| Crystal | System | Theory | Remark | ΔG‡ of TS4 (H transfer) measured from the separated reactants at 25 °C [kJ/mol] | Free energy of the adduct INT4 relative to the isolated reactants at 25 °C [kJ/mol] | Gibbs free energy of the fifth transition state (Si–O bond cleavage) relative to the separated reactants at 25 °C [kJ/mol] | Gibbs free energy of the product complex relative to the separated reactants at 25 °C [kJ/mol] |
|---|---|---|---|---|---|---|---|
| Si–O bond cleavage in SiF<sub>3</sub>-OSi(OH)<sub>3</sub> (a cluster model of SiO<sub>2</sub>) by H<sub>3</sub>PO<sub>4</sub> in aqueous solution | 3 further explicit waters, etchant at 1 mol/L, associative path | ωB97M-V/SMD//B3LYP-D4 | this method missed its lab check | 40.2 | 36.3 | 40.8 | 16.1 |